Task: estimate the PBEsol result for ordered Ge0.5Si0.5O2 [P321] (+2% uniaxial strain along [0001]) (remark: doubtful).
Answer: unit-cell edge length c 9.156 Å and avg. NN distance rNN 1.685 Å

Q: What does PBE give for ordered Sn0.2Si0.8 [R-3m] (-2.4% biaxial strain in the (10-10) plane)?
A: The unit-cell edge length c is 48.40 Å, the D_calc is 3.419 g/cc, the avg. NN distance rNN is 2.378 Å, the minimum distance from Sn to its nearest neighbors is 2.511 Å, the longest Sn–X distance (X = first-shell neighbor) is 2.573 Å and the strain perpendicular to the (10-10) plane is 1.397 %.